Computed values

rock-salt TlBr (Fm-3m), (001) surface, 10.2 Å film | PBE+rVV10L (remark: doubtful: it includes the strain energy of another functional's geometry) | surface formation energy 0.15 J m⁻²
zinc-blende gallium phosphide, (110) slab, film 7.7 angstroms in thickness | HSE06@PBE | calculated energy band gap 1.88 eV; vs experiment: bulk GaP (zinc blende, F-43m): band gap = 2.26 eV (indirect)
monoclinic Ta3Nb3C4N2 (C2) | PET-OMat-S (machine-learned potential) | E_f -0.51 eV/atom
beta′-CuZn | PBEsol | near-Fermi-level density of states (DOS, window half-width ≈ 0.2 eV) 0.243 states/eV per atom | Fermi velocity averaged over the Fermi surface 13.51 10⁵ m/s